MACE-MPA-0+D3(BJ) (machine-learned potential) gives Li2GaBS4 in I-4 an E_form of -1.01 eV atom⁻¹.
PET-MAD-S 1.6 (machine-learned potential) gives Rb3Ag3Sb2 in R-3m an E_form of -0.41 eV atom⁻¹.
r²SCAN predicts that AuCuSb2Se4 in I-4 has an E_form of 0.02 eV atom⁻¹.
TM gives SrSn2Te3 in P-3m1 an E_form of -0.76 eV atom⁻¹.
LDA gives K4SiGeSb4 in I222 an E_form of -0.31 eV atom⁻¹.
WC gives CaZn2Ag2 in I4/mmm (remark: doubtful: it includes the strain energy of another functional's geometry) an E_form of -0.21 eV atom⁻¹.
r²SCAN predicts that Be3CdZn3Se7 in R3m has an E_form of -0.81 eV atom⁻¹.
Measurements on Mo2N (phase not stated) find a formation enthalpy of -19.5 kcal/mol, or -0.282 eV/atom (298.15 K, combustion calorimetry). GGA-PBEsol gives dimolybdenum nitride in P-31m an E_form of -0.42 eV atom⁻¹.
r²SCAN gives Sr4Bi2O in I4/mmm an E_form of -1.72 eV atom⁻¹.
HSE predicts that Cd4Zn2Se3STe2 in C2 has an E_form of -0.71 eV atom⁻¹.
LDA gives Sn3InO in Pm-3m an E_form of -0.41 eV atom⁻¹.
HSE predicts that ZrAl2Ge in I4/mmm (remark: doubtful: it includes the strain energy of another functional's geometry) has an E_form of -0.51 eV atom⁻¹.
r2SCAN+D3(BJ)-ATM+SOC gives Mg5SSe4 in R3m an E_form of -1.50 eV atom⁻¹.
r²SCAN gives Zn3AsBr2Cl in Pm an E_form of -0.88 eV atom⁻¹.
r²SCAN gives CaRhN in P4_2/mmc an E_form of -0.72 eV atom⁻¹.
r²SCAN gives HfTa2Mo3C6 in P4/mmm an E_form of -0.38 eV atom⁻¹.